SevenNet-0 (machine-learned potential) run on Sr5SbP2O12 in P2/m (remark: doubtful: the cell and its end members may not have kept one structure) finished: energy of mixing from Sr5Sb3O12 and Sr5P3O12 in the P-1 structure = -50.35 meV/atom